First-principles data

Task: estimate the r2SCAN+U result for Sr8Fe2Ru2O13 (C2/m, no. 12).
Answer: computed band gap 0.9 eV

Q: What does DFT (r2SCAN) give for CaPd2Au3 (P6/mmm, no. 191)?
A: The field gradient Vzz (Ca) is 3.01 ×10²¹ V/m², the field gradient's asymmetry (Ca) is 0.00, the quadrupole coupling size (Ca) is 2.97 MHz, the highest NQR line (Ca) is 0.637 MHz, the field gradient Vzz (Pd) is -5.34 ×10²¹ V/m² and the field gradient's asymmetry (Pd) is 0.00.

Q: What does r2SCAN+rVV10 give for AsOF3 (P1, no. 1)?
A: The hole mass (at 14° from a) is 2.1 m_e, the hole mass (at 13° from c) is 4.1 m_e and the hole mass (at 10° from the normal to the ac plane) is 20 m_e.

Task: estimate the DFT (r2SCAN) result for Sc2CuSn6 (Cmmm).
Answer: mean Bader charge (Sc) 1.44 e, mean Bader charge (Cu) -0.36 e and mean Bader charge (Sn) -0.42 e

Task: estimate the r2SCAN+rVV10 result for LaMg3Bi3 (P63/m).
Answer: quadrupole coupling size (Mg) 4.95 MHz, highest NQR line (Mg) 1.41 MHz, field gradient Vzz (Bi) 12.7 ×10²¹ V/m², field gradient's asymmetry (Bi) 0.17, quadrupole coupling size (Bi) 129 MHz and highest NQR line (Bi) 21.5 MHz

Task: estimate the r2SCAN+rVV10 result for Ag3TeS4 (Pmn2_1, no. 31).
Answer: states at the Fermi level per eV per atom of its element (Ag 4d) 0.18, states at the Fermi level per eV per atom of its element (Te 5s) 0.19, states at the Fermi level per eV per atom of its element (Te 5p) 0.096 and states at the Fermi level per eV per atom of its element (S 3p) 0.48

Task: estimate the DFT (r2SCAN) result for In7Te (Fm-3m, no. 225).
Answer: mean Bader charge (In) 0.11 e and mean Bader charge (Te) -0.75 e

Task: estimate the DFT (r2SCAN) result for Sc2Pd2Au (P4/mbm, no. 127) (remark: elastically unstable).
Answer: elastic constant (C11) 141 GPa, elastic constant (C12) 145 GPa, elastic constant (C13) 92.0 GPa, elastic constant (C33) 149 GPa, elastic constant (C44) 42.2 GPa and elastic constant (C66) 40.2 GPa

Q: What does DFT (r2SCAN) give for ordered BaZr0.5Ti0.5S3 (R-3m, no. 166)?
A: The gap slope with pressure is -41.0 meV/GPa, the computed gap slope with log volume is 2.45 eV, the computed least direct gap slope with log volume is 2.45 eV and the hydrostatic bulk modulus is 59.8 GPa.

Q: What does DFT (r2SCAN) give for Sr2Pt4ZnSn3 (P-4m2, no. 115)?
A: The unscreened plasma energy of free electrons is 4.46 eV, the least unscreened plasma energy over polarisations is 3.45 eV, the lowest plasmon is 12.10 eV, the plasmonic quality −ε1/ε2 at 633 nm is 0.41, the sunlight absorbed by an opaque piece is 36 % and the daylight through a 10 nm film is 34 %.

Task: estimate the DFT (r2SCAN) result for ordered CaSe0.5S0.5 (P4/mmm, no. 123).
Answer: mean electron effective mass 0.42 electron masses

Task: estimate the hybrid DFT (HSE06) result for CuMg30ZnO32 (P4/mmm, no. 123).
Answer: sizes of the largest moments within atomic spheres (Cu) 0.77 μB

Task: estimate the r2SCAN+U result for NaNi(SO4)2 (P-3, no. 147).
Answer: electron density of states mass 6.2 m_e, effective density of conduction states at 300 K 3.9e+20 per cm³, distance to the next conduction band of its spin 3.10 eV, hole mass 5.8 m_e, hole density of states mass 7.1 m_e and effective density of valence states at 300 K 4.7e+20 per cm³

Task: estimate the DFT (r2SCAN) result for CoPa2ZrS5 (Cmc2_1, no. 36).
Answer: formation energy -1.6 eV per atom

Q: What does r2SCAN+rVV10 give for Ba5SrBi4 (C2/m)?
A: The plasma frequency is 0.51 eV, the rms Fermi velocity is 2.55 ×10⁵ m/s, the resistivity times mean free path is 521 ×10⁻¹⁶ Ω m², the lowest plasma frequency is 0.33 eV, the highest plasma frequency is 0.73 eV and the resistivity times mean free path along best axis is 288 ×10⁻¹⁶ Ω m².

Task: estimate the DFT (r2SCAN) result for ScGa2 (I4_1/amd, no. 141).
Answer: states at the Fermi level per eV per atom of its element (Sc 3d) 0.85, states at the Fermi level per eV per atom of its element (Ga 4s) 0.040 and states at the Fermi level per eV per atom of its element (Ga 4p) 0.29